Task: estimate the HSE06+D3 result for Mo2W2S7Te [P3m1] (-0.8% uniaxial strain along [11-20]).
Answer: average transverse strain 0.169 %

Q: What does DFT-r2SCAN give for AgC2N3 (silver(I) dicyanamide) [Cmcm, orthorhombic] (under uniaxial strain of +2% in the [001] direction)?
A: The average transverse strain is -0.753 %.